{"compound": "Cl atom loss from gas-phase WCl5(C2H4)⁻ to give WCl4(C2H4)⁻", "method": "ωB97M-V//ωB97X-D3(BJ)", "remark": "not checked against measurements", "fragmentation energy at 0 K [eV]": 2.81}
{"compound": "the gas-phase dissociation SnMeI2⁻ → SnMeI⁻ + I", "method": "ωB97M-V//ωB97X-D3(BJ)", "remark": "not checked against measurements", "fragmentation energy at 0 K [eV]": 3.20}
{"compound": "the gas-phase dissociation IrClBr2⁻ → IrClBr + Br⁻", "method": "ωB97M-V//ωB97X-D3(BJ)", "remark": "not checked against measurements; a ground state's spin is unsure", "fragmentation energy at 0 K [eV]": 2.13}
{"compound": "the gas-phase dissociation CHCl=CHCl⁺ → CHClCCl⁺ + H", "system": "parent molecule: (Z)-1,2-dichloroethylene", "method": "ωB97M-V//ωB97X-D3(BJ)", "remark": "not checked against measurements; the ion is twisted about the double bond", "fragmentation energy at 0 K [eV]": 3.84}
{"compound": "loss of Cl⁻ from the loosely bound ClNO⁻ complex to give NO in the gas phase", "method": "ωB97M-V//ωB97X-D3(BJ)", "remark": "not checked against measurements", "fragmentation energy at 0 K [eV]": 0.18}
{"compound": "gas-phase dissociation CF2=CFCH=CH2⁻ → C2F3⁻ + C2H3", "system": "parent molecule: 1,1,2-trifluoro-1,3-butadiene", "method": "ωB97M-V//ωB97X-D3(BJ)", "remark": "not checked against measurements", "fragmentation energy at 0 K [eV]": 2.97}
{"compound": "unimolecular decomposition TaHF2⁻ → H⁻ + TaF2 in vacuum", "method": "ωB97M-V//ωB97X-D3(BJ)", "remark": "not checked against measurements; a ground state's spin is unsure", "fragmentation energy at 0 K [eV]": 3.32}
{"compound": "gas-phase dissociation La(SMe)3⁺ → La(SMe)2 + SMe⁺", "method": "ωB97M-V//ωB97X-D3(BJ)", "remark": "not checked against measurements", "fragmentation energy at 0 K [eV]": 5.37}